PW6B95-D3(BJ)//ωB97X-D3(BJ) gives gaseous IrH(OH)Cl3 (remark: strong spin-orbit coupling is left out) a singlet–triplet energy difference (singlet minus triplet) of 24.5 kJ mol⁻¹.
PW6B95-D3(BJ)//ωB97X-D3(BJ) gives gaseous Rh((CH3)3CNH)Cl2 (remark: a ground state's spin is unsure) a singlet–triplet energy difference (singlet minus triplet) of -5.2 kJ mol⁻¹.
PBE0-D3(BJ)//ωB97X-D3(BJ) predicts that gaseous RhO(hfac)(CO) (hfac: hexafluoroacetylacetonate) (remark: the singlet is spin-contaminated, so the true gap may be twice this) has a singlet–triplet energy difference (singlet minus triplet) of 30.6 kJ mol⁻¹.